Simulation summary

Q: What does DFT-PBEsol give for ordered AlAs0.6Sb0.4 (space group R3m, #160) (remark: without LO-TO splitting)?
A: The highest zone-center phonon is 371 cm-1.

Q: What does SG4 give for PdZn7 (space group Fm-3m, #225)?
A: The formation energy is -0.17 eV/atom.